[optB88-vdW] orthorhombic AlBN2 (Amm2, no. 38), at p = 3 GPa (remark: doubtful): m_e* = 0.68 m_0
[r2SCAN+D3(BJ)] rhombohedral ordered InP0.5As0.5 (R3m, no. 160): m_e* = 0.04 m_0
[DFT-PBEsol] orthorhombic HfTi2SiO8 (Pmm2, no. 25): m_e* = 0.78 m_0
[DFT-PBEsol] rhombohedral ordered In0.5Al0.5Sb (R3m, no. 160), -3% strain along the [0001] axis, no transverse cell relaxation: m_e* = 0.03 m_0
[DFT (LDA)] tetragonal Li2NiH4 (I4/mmm, no. 139), in the unit cell of Li2PdH4: m_e* = 0.41 m_0
[DFT-PBEsol] platinum disulphide, 2D sheet, biaxial strain ε_∥ = +2%: m_e* = 0.39 m_0
[rev-vdW-DF2] moschelite (dimercury diiodide), at p = 1 GPa: m_e* = 0.16 m_0
[DFT-PBEsol] orthorhombic TiSi3O8 (Cmmm, no. 65) (remark: doubtful): m_e* = 1.84 m_0
[DFT-r2SCAN] CaSe2 (I4/mmm): m_e* = 0.36 m_0
[DFT-PBEsol] ordered GaTe0.25Se0.25S0.5, 2D sheet, biaxial strain ε_∥ = +4%: m_e* = 0.18 m_0
[PBE+D3] trigonal ordered Sn0.25Ge0.25Si0.5O2 (P3, no. 143), +0.8% biaxial strain parallel to (0001): m_e* = 0.63 m_0
[DFT-PBEsol] orthorhombic cadmium indium selenide (Aem2, no. 39): m_e* = 0.09 m_0; vs experimental value: CdIn2Se4 (phase not stated): electron mass 0.15 m_e
[DFT-PBEsol] InSc3N4 (Pm), on the lattice of InGa3N4: m_e* = 0.46 m_0
[DFT-PBE] hexagonal K6ZnS4 (P63mc, no. 186), uniaxial strain ∥ [11-20]: -0.75%: m_e* = 0.35 m_0
[DFT-PBE] rhombohedral ordered Sn0.2Si0.8C (R3m, no. 160), uniaxial strain ∥ [0001]: +0.8%: m_e* = 0.34 m_0
[DFT-r2SCAN] γ-gallium monoselenide, +1.2% biaxial strain parallel to (0001): m_e* = 0.14 m_0; vs experimental value: unstrained GaSe (hexagonal, P63/mmc): electron mass 1.6 m_e (along c)
[TPSS] trigonal Mg4TiSiO8 (P3m1, no. 156) (remark: doubtful): m_e* = 9.33 m_0
[DFT (LDA)] orthorhombic ordered Mg0.75Cd0.125Zn0.125Se (Cmmm, no. 65), -1% biaxial strain parallel to (100) (remark: doubtful: the gap is so narrow that the bands may be inverted): m_e* = 0.24 m_0
[PBE+D3] rhombohedral Ba3Mg2HgB3O9F3 (R3, no. 146) (remark: doubtful: the cell isn't fully relaxed): m_e* = 0.75 m_0
[DFT-PBE] orthorhombic ordered Sn0.25Si0.75O2 (Immm, no. 71): m_e* = 0.35 m_0
[DFT-r2SCAN] rhombohedral ordered RuGe0.25Si0.75 (R3, no. 146) (remark: doubtful: the gap is so narrow that the bands may be inverted): m_e* = 1.16 m_0
[DFT-PBEsol] hexagonal ordered Sr0.5Ca0.5O (P-6m2, no. 187), +2% strain along the [1-100] axis, no transverse cell relaxation (remark: doubtful): m_e* = 0.75 m_0
[vdW-DF-C09] orthorhombic HfZrO3Se (Pmm2, no. 25): m_e* = 0.48 m_0
[DFT (LDA)] tetragonal Pb3Ti2SnO9 (P4mm, no. 99): m_e* = 0.75 m_0
[DFT-PBE] LiNbO3-type magnesium metasilicate, biaxially strained by +2.4% in the (0001) plane, cell otherwise fixed: m_e* = 0.40 m_0
[WC] cubic ordered CsCl0.5Br0.5 (Fm-3m, no. 225): m_e* = 0.32 m_0
[DFT-r2SCAN] monoclinic ordered CaBr1.5Cl0.5 (Pm, no. 6), uniaxial strain ∥ [001]: +2.4%: m_e* = 0.78 m_0
[GLLB-SC] trigonal Mg3Zn3S5Se (P3m1, no. 156): m_e* = 0.24 m_0
[DFT-PBEsol] orthorhombic lithium manganese dioxide (Fddd, no. 70), -2.25% biaxial strain parallel to (001) (remark: doubtful): m_e* = 1.75 m_0
[r2SCAN+D4] rhombohedral ordered CdS0.5Se0.5 (R3m, no. 160) (remark: doubtful: the differences between the cells may be largely numerical noise or rounding): m_e* = 0.12 m_0
[DFT-PBE] cadmium(II) telluride, in the unit cell of HgTe: m_e* = 0.06 m_0; vs experimental value: unstrained CdTe (cubic, F-43m): electron mass 0.093 m_e
[r2SCAN+rVV10] tetragonal Rb2CaH2Cl2 (P4/mmm, no. 123): m_e* = 0.90 m_0